Calculated properties

HSE06 hybrid DFT gives Ga2BeMgTe5 (space group P1, #1) a calculated E_gap of 2.18 eV. r2SCAN meta-GGA predicts that OsGaSrO5 (space group C2/c, #15) has a calculated E_gap of 1.29 eV. HSE06 with spin-orbit coupling predicts that Bi2SrBaCs2 (space group P21/m, #11) has a calculated E_gap of 1.08 eV. DD-r2SCANH with spin-orbit coupling predicts that LuAuO2 (space group P63/mmc) has a calculated E_gap of 3.78 eV.